DFT results

| Compound | Case | Theory | Remark | Binding energy of both co-adsorbed molecules before reaction, negative if bound [eV] | E(separated products) − E(separated reactants) [eV] | Final-state energy with the by-product desorbed, referenced to the isolated reactants (best site found) [eV] | Relative energy of the adsorbed product state before desorption (separated reactants = 0) [eV] | E_des of both gaseous products [eV] |
|---|---|---|---|---|---|---|---|---|
| α-cristobalite SiO2(101) slab with 4.9 single Si–OH groups per square nanometer of surface | reaction O-H* + Si(OMe)4 + MeNH2 → O-Si(OMe)3* + MeOH + MeNH2 (first ligand exchange), 1.63 nm² supercell | rev-vdW-DF2//r2SCAN+rVV10 | not checked against measurements | -1.76 | -0.66 | -0.80 | -2.15 | 1.48 |